Simulation summary

W2MoS9 (Cmmm, No. 65) | PET-OMAD-S (machine-learned potential) (remark: without LO-TO splitting) | highest zone-center phonon: 454 cm⁻¹
WTiV2Si4 (Pmm2, No. 25) | MACE-MPA-0 (machine-learned potential) (remark: doubtful: it relaxed to a cell whose proportions differ from the given one's by over 8%; without LO-TO splitting) | highest zone-center phonon: 303 cm⁻¹
MgHf2O5 (Cmcm) | SevenNet-l3i5 (machine-learned potential) (remark: without LO-TO splitting) | highest zone-center phonon: 707 cm⁻¹
Au2AgSn (Amm2) | PBEsol (remark: without LO-TO splitting) | highest zone-center phonon: 163 cm⁻¹